Compound & Case & Theory & Remark & Result \\
\hline
clean Si(001) 2×1 & reaction SiH2Cl2(g) → SiH2Cl* + Cl* (dissociative adsorption; the two halves go to the two atoms of one dimer) at whichever two nearby dimer atoms give the lowest path (bare Si and bare Si), 2.36 nm² cell & r2SCAN+rVV10 & - & zero-point vibrational contribution to the activation energy out of the adsorbed precursor state -0.01 eV; difference in zero-point energy between the transition state and the separated reactants 0.01 eV; zero-point energy correction to the adsorption energy before reaction 0.02 eV; ΔZPE of reaction (separated reactants → product) 0.02 eV \\
TiN(111), with a full layer of NH in the places of the next N & reaction N-TiCl3* + NH3 → N-TiCl2(NH2)* + HCl (co-reactant's ligand exchange; following N-H* + TiCl4 → N-TiCl3* + HCl; the grafted Ti is bonded to one N and two NH of the surface), 0.93 nm² cell & r2SCAN+rVV10 & - & zero-point vibrational contribution to the activation energy out of the adsorbed precursor state -0.15 eV; difference in zero-point energy between the transition state and the separated reactants -0.08 eV; zero-point energy correction to the adsorption energy before reaction 0.07 eV; ΔZPE of reaction (separated reactants → separated products) -0.09 eV \\
NH$_{2}$/NH-terminated β-Si$_{3}$N$_{4}$(0001) (6.0 and 6.0 nm⁻², respectively) & etch step (*N)2(*NH)Si(NH2) + HF(g) → (*N)(*NH)SiF(NH2) + *NH (HF breaking the Si-N back bond (to *N), with a neighbouring group of the surface as the proton's relay), 1.50 nm² cell & r2SCAN+rVV10 & - & ZPE correction to E$_{a}$ (from the adsorbed state) 0.02 eV; ΔZPE‡ (separated reactants → TS) 0.10 eV; zero-point correction to the adsorption energy before reaction 0.07 eV \\
hydrogen-covered GaN(0001) & reaction H* + H* → H2(g) (recombinative desorption) at two neighbouring top atoms (Sc-H and Ga-H), H on three top atoms in four, 1.05 nm² cell & r2SCAN+rVV10 & - & zero-point correction to the activation barrier -0.05 eV; change in the reaction energy on including ZPE, with the products fully separated -0.08 eV \\
otherwise H-covered Si0.5Ge0.5(001)-2×1, strained to the lattice of Si (−2.0%) & reaction Ge2H6(g) → GeH3* + GeH3* (dissociative adsorption; GeH3 goes to the Si atom and GeH3 to the Ge atom) at the two atoms of one dimer (bare Si and bare Ge), 2.36 nm² cell & r2SCAN+rVV10 & one random arrangement of the alloy & zero-point vibrational contribution to the activation energy out of the adsorbed precursor state -0.06 eV; difference in zero-point energy between the transition state and the separated reactants -0.04 eV; zero-point energy correction to the adsorption energy before reaction 0.02 eV \\
clean a-InGaZnO$_{4}$ slab & reaction H2O → OH* + H* (dissociative adsorption), 1.16 nm² cell & r2SCAN+rVV10 & one patch of a glass that a learned potential made & ZPVE correction to ΔE‡ referenced to the adsorbed reactants -0.09 eV; zero-point vibrational energy (ZPVE) correction to the transition state energy with respect to the isolated reactants 0.00 eV; zero-point energy correction to the adsorption energy before reaction 0.09 eV; zero-point correction to the reaction energy (from the separated reactants to the product) 0.10 eV \\
otherwise bare Si(001)-(2×1) with one Sn atom immediately beneath the site & reaction H* + H* → H2(g) (recombinative desorption) at neighbouring atoms of two dimers in one row (Si-H and Si-H), 2.36 nm² cell & r2SCAN+rVV10 & - & zero-point correction to the activation barrier -0.10 eV; change in the reaction energy on including ZPE, with the products fully separated -0.16 eV \\
α-cristobalite SiO$_{2}$(101) with 4.9 Q3 silanols (single Si-OH) per nm² & reaction Si-O-H* + HfCl4 → Si-O-HfCl3* + HCl (next cycle's ligand exchange; following O-H* + SiCl4 → O-SiCl3* + HCl and then O-SiCl3* + H2O → O-SiCl2(OH)* + HCl and then O-SiCl2(OH)* + H2O → O-SiCl(OH)2* + HCl and then O-SiCl(OH)2* + H2O → O-Si(OH)3* + HCl; the grafted Si is bonded to one O of the surface), 1.63 nm² cell & r2SCAN+rVV10 & - & zero-point vibrational contribution to the activation energy out of the adsorbed precursor state -0.12 eV; difference in zero-point energy between the transition state and the separated reactants -0.12 eV; zero-point energy correction to the adsorption energy before reaction 0.00 eV; ΔZPE of reaction (separated reactants → separated products) -0.13 eV \\